Computed values

amorphous InGaZnO4 (cooled at 270 K/ps), In atom (bonded to 5 O at 2.03 to 2.20 Å) (the higher in coupling of 2 such), defect-free, quenched sample 3
functional: r²SCAN
remark: such values missed their lab check, which had only other elements; a learned potential made the glass
quadrupole coupling C_Q of ¹¹⁵In: 218 MHz
field-gradient asymmetry η: 0.44